Calculations on substitutional Ga on the B site (Ga(B)) (7-fold site) in hexagonal iron tetraboride (P6_3/mmc) (1 in 32) with PBEsol+DMFT yield a largest persistent d-electron local moment in the paramagnet of 0.677 Bohr magnetons and a max. d-shell μ_inst of 1.816 Bohr magnetons.
Calculations on ScPd6Sb (P4/mmm) with PBEsol+DMFT yield a largest persistent d-electron local moment in the paramagnet of 0.005 Bohr magnetons, a max. d-shell μ_inst of 0.678 Bohr magnetons and a ratio of the quasiparticle effective mass to the band mass of 1.027.
Calculations on orthorhombic Zn2CuMn (Pmmm) with PBEsol+DMFT (remark: doubtful: the cells may differ in a second way, such as a distortion that only some of them made, so their differences needn't come from the stated change) yield a largest persistent d-electron local moment in the paramagnet of 2.713 Bohr magnetons and a max. d-shell μ_inst of 3.053 Bohr magnetons.
Calculations on substitutional Al on the Mn site (Al(Mn)) in cubic Ga4Mn (Im-3m) (1 in 8) with PBEsol+DMFT yield a largest persistent d-electron local moment in the paramagnet of 0.581 Bohr magnetons and a max. d-shell μ_inst of 2.022 Bohr magnetons.
With PBEsol+DMFT, we obtain for monoclinic VHf3O8 (C2/m) a largest persistent d-electron local moment in the paramagnet of 1.007 Bohr magnetons and a max. d-shell μ_inst of 1.524 Bohr magnetons.
With PBEsol+DMFT, we obtain for orthorhombic Al3NiLu2LaGe2 (Amm2) a largest persistent d-electron local moment in the paramagnet of 0.067 Bohr magnetons, a max. d-shell μ_inst of 1.007 Bohr magnetons and a ratio of the quasiparticle effective mass to the band mass of 1.061.
With PBEsol+DMFT, we obtain for substitutional Ru on the Cd site (Ru(Cd)) in wurtz-stannite CdCu2SiSe4 (1 in 4) a largest persistent d-electron local moment in the paramagnet of 0.623 Bohr magnetons and a max. d-shell μ_inst of 1.387 Bohr magnetons.
Calculations on tetragonal PdCs3H5 (P4/mbm) with PBEsol+DMFT yield a largest persistent d-electron local moment in the paramagnet of 0.000 Bohr magnetons and a max. d-shell μ_inst of 0.663 Bohr magnetons.
With PBEsol+DMFT, we obtain for substitutional Sb on the Zr site (Sb(Zr)) in monoclinic Zr2FeAgF11 (C2/m) (1 in 4) a largest persistent d-electron local moment in the paramagnet of 3.883 Bohr magnetons and a max. d-shell μ_inst of 3.898 Bohr magnetons.
Calculations on hexagonal Cr5Ge3C (P6_3/mcm) with PBEsol+DMFT yield a largest persistent d-electron local moment in the paramagnet of 0.597 Bohr magnetons and a max. d-shell μ_inst of 2.022 Bohr magnetons.
With PBEsol+DMFT, we obtain for the (010) surface plane of monoclinic MnCaF6 (C2/m) (5.7 Å film) a largest persistent d-electron local moment in the paramagnet of 2.936 Bohr magnetons and a max. d-shell μ_inst of 3.088 Bohr magnetons.
Calculations on monoclinic MnScF5 (C2/c) with PBEsol+DMFT yield a largest persistent d-electron local moment in the paramagnet of 4.917 Bohr magnetons and a max. d-shell μ_inst of 4.926 Bohr magnetons.
With PBEsol+DMFT, we obtain for Mn4PdPtNi6 (C2/m) a largest persistent d-electron local moment in the paramagnet of 3.665 Bohr magnetons and a max. d-shell μ_inst of 3.801 Bohr magnetons.
With PBEsol+DMFT, we obtain for the (100) surface plane of orthorhombic Co2Fe3Mn (Cmmm) (7.9 Å film) a largest persistent d-electron local moment in the paramagnet of 3.799 Bohr magnetons and a max. d-shell μ_inst of 3.907 Bohr magnetons.
Calculations on substitutional In on the Ti site (In(Ti)) in L12 titanium trialuminide (Pm-3m) (1 in 8) with PBEsol+DMFT yield a largest persistent d-electron local moment in the paramagnet of 0.200 Bohr magnetons and a max. d-shell μ_inst of 1.671 Bohr magnetons.
With PBEsol+DMFT, we obtain for the (110) surface of HfTaMn2 (P4/mmm) (4.3 Å film) a largest persistent d-electron local moment in the paramagnet of 1.184 Bohr magnetons, a max. d-shell μ_inst of 2.267 Bohr magnetons and a ratio of the quasiparticle effective mass to the band mass of 2.071.